First-principles data

## Ru(acac)2(CO)2 adsorbed on Ru(10-15) precovered with 5.9 CO per nm², 1.69 nm² cell, acac: acetylacetonate
r2SCAN+rVV10//rev-vdW-DF2 results
remark: the same calculation in rev-vdW-DF2 missed its lab check on clean surfaces
binding energy to the surface (negative if bound): -3.80 eV

## F2 on aminated monoclinic HfO2(001) bearing 3.8 nm⁻² bridging NH2 and 3.8 nm⁻² bridging OH, undissociated, 0.95 molecules/nm²
RPBE-D3//r2SCAN+rVV10 results
remark: not checked against measurements; the surface is metastable, as it has a lower form; at best metastable, as a reacted form is lower in r2SCAN+rVV10
ΔE_ads (negative means binding): -0.40 eV

## MoOF4 on B/Mo(110) at an B precoverage of 23.2 atoms/nm², supercell area of 1.12 nm²
optB88-vdW//rev-vdW-DF2 results
remark: the same calculation in rev-vdW-DF2 missed its lab check on clean surfaces
binding energy to the surface (negative if bound): -0.69 eV

## H2O adsorbed on Rh(211) precovered with 5.6 Cl per nm², 1.07 nm² cell
r2SCAN+rVV10//rev-vdW-DF2 results
remark: the same calculation in rev-vdW-DF2 missed its lab check on clean surfaces; the slab's lower magnetic state isn't used
binding energy to the surface (negative if bound): -0.92 eV
adsorption energy penalty vs. the clean surface (positive = weaker binding): -0.12 eV

## O2_ad on the iridium (111) facet already bearing Cp ligands at a surface density of 1.2 nm⁻², supercell area of 1.61 nm²
optB88-vdW//rev-vdW-DF2 results
remark: the same calculation in rev-vdW-DF2 missed its lab check on clean surfaces
binding energy to the surface (negative if bound): -1.65 eV